First-principles data

According to PET-OMat-S (machine-learned potential), Hg2 Mg3 S1 Te4 (R3m, No. 160) (+3% strain along the [1-100] axis, no transverse cell relaxation) has a strain energy Es of 5.268 meV per atom and an applied uniaxial stress (σ > 0 for tension) of 1.643 GPa.
According to vdW-DF3-opt2, Ge1 Si7 (R-3m, No. 166) (+2.4% (0001) biaxial strain, out-of-plane dimension fixed) has a D(E) averaged from about 0.2 eV below to about 0.2 eV above EF of 0.476 states/eV per atom, a strain energy Es of 12.23 meV per atom and an average in-plane stress (tensile positive) of 3.461 GPa.
According to CAM-B3LYP, cadmium mercury zinc telluride (CdHgZn2Te4) (Pm, No. 6) has a calculated minimum direct energy gap of 3.730 eV.
At the PET-OMat-S (machine-learned potential) level, Cs1 Hg2 P1 Rb1 Sb1 (P-3m1, No. 164) shows a Voigt–Reuss–Hill shear modulus of 13.25 GPa, a Young's modulus (Voigt–Reuss–Hill average) of 33.14 GPa, an elastic modulus C11 of 58.68 GPa, an elastic modulus C12 of 24.62 GPa, an elastic modulus C13 of 5.80 GPa and an elastic modulus C33 of 29.20 GPa.
According to optPBE-vdW, Mg2MnTeO6 (P1) (spins up-up-down) has a magnetic moment per atom of 0.2 μB/atom.
According to HSE06, Ba2SrCdTe4 (Imma) (Imma order with 46% unlike pairs) has a mean atomic volume of 38 Å³/atom.
According to r2SCAN, IrNiCu2 intermetallic (C2/m, No. 12) (+2% isotropic strain within the (100) plane) has a mean atomic volume of 12 Å³/atom.
According to r2SCAN+D3(BJ), Ca2 Cl2 Te1 (P-3m1, No. 164) has an elastic modulus C33 of 44.46 GPa, an elastic modulus C44 of 33.18 GPa, a VRH Poisson's ratio of 0.306, a polycrystalline longitudinal elastic wave velocity vl of 4.449 km/s, an aggregate shear-wave velocity VS of 2.350 km/s and a ΘD (elastic) of 258.7 K.
According to PET-MAD-S 1.6 (machine-learned potential), B7As3Sb4 (R3) has a Voigt–Reuss–Hill shear modulus of 98.14 GPa, a Young's modulus (Voigt–Reuss–Hill average) of 229.8 GPa, an elastic modulus C11 of 258.9 GPa, an elastic modulus C12 of 51.37 GPa, an elastic modulus C13 of 37.30 GPa and an elastic modulus C33 of 277.5 GPa.
According to r2SCAN, Ba1 O6 Sr1 Ti1 V1 (F-43m, No. 216) (with the lattice vectors of SrBaZrVO6) has a D(E) averaged from about 0.2 eV below to about 0.2 eV above EF of 0.322 states/eV per atom, a DOS spin polarization near EF of 100 % and a largest on-site spin moment of 0.988 Bohr magnetons.
At the HSE06 level, cubic aluminum nitride (F-43m, No. 216) ([110], [001] shear strain component = +1.5%) shows a mean nearest-neighbour (NN) spacing of 1.884 Å, a shortest N–neighbor distance in the first coordination shell of 1.884 Å and a distance from nitrogen to the furthest atom in its first coordination sphere of 1.896 Å.
At the LDA (VWN) level, LiO (Fm-3m) (remark: doubtful: it includes the strain energy of another functional's geometry) shows an E − E(P63/mmc) of 525.0 meV per atom.
According to r2SCAN, barium gold phosphide (Ba2AuP) (R3m, No. 160) has a calculated VBM–CBM gap of 1.0 eV.
According to TM, gold oxide (AuO) (P21/c, No. 14) has a mean atomic volume of 14 Å³/atom.
According to HSE06, tin germanide (Sn2Ge) (Fm-3m, No. 225) has a mean atomic volume of 28 Å³/atom.
According to HSE06, Zr3RuZn2 intermetallic (P4/mmm, No. 123) has a calculated VBM–CBM gap of 0.0 eV.